Calculated properties

Calculations on YBi3O4Cl4 in Pmm2, no. 25 with r2SCAN + spin-orbit coupling yield a SOC-induced valence-band spin splitting of 12 meV, a valence-band linear Rashba/Dresselhaus spin-splitting coefficient of 0.17 eV Å, a conduction-band spin splitting of 41 meV and a k-linear conduction-band spin-splitting coefficient of 0.62 eV Å.
With r2SCAN shifted to the HSE06 gap, we obtain for BaSr2Ca2F10 in I4/mmm a static index of refraction (electronic only) of 1.47, an ε_inf of 2.17, a refractive index n (λ = 589 nm) of 1.48, a double refraction at long wavelengths of 0.003, a birefringence value (Δn) at λ = 589 nm of 0.004 and an Abbe no. of 100.
With DFT (r2SCAN), we obtain for Ag2Au7 in P-31m, no. 162 (remark: metallic, and in good metals electrons carry most of the heat) a B/G ratio of 6.22, a longitudinal wave speed c_L of 3.21 km s⁻¹, a S-wave velocity V_S of 1.17 km s⁻¹, an average speed of sound of 1.32 km s⁻¹, a Debye temperature T_D of 152 K and a minimal lattice thermal conductivity (k_min) of 0.46 W/(m K).
With DFT (r2SCAN), we obtain for Sc3Cu6Ga5 in Immm, no. 71 an average QTAIM charge of Sc of 1.57 e, an average QTAIM charge of Cu of -0.48 e and an average QTAIM charge of Ga of -0.37 e.
With DFT (r2SCAN), we obtain for Cr2AlB2 in P4/mbm, no. 127 an Al NQCC (absolute value) of 0.743 MHz, a highest Al NQR frequency of 0.223 MHz, a boron electric field gradient (V_zz) of -0.28 ×10²¹ V/m², a quadrupole asymmetry parameter for boron of 0.52, a B NQCC (absolute value) of 0.272 MHz and a highest B NQR frequency of 0.142 MHz.
Calculations on SmGdO2S in P3m1, no. 156 with DFT (r2SCAN) yield an in-plane electron effective mass m*_ab of 0.78 m₀ and a m_e*[001] of 1.0 m₀.
Calculations on BaPdZn11 in C2/m with DFT (r2SCAN) yield a ΔE_f of -0.2 eV/atom.
With r2SCAN+rVV10, we obtain for La4ReBr5 in C2/m, no. 12 a ΔE_f of -1.5 eV/atom.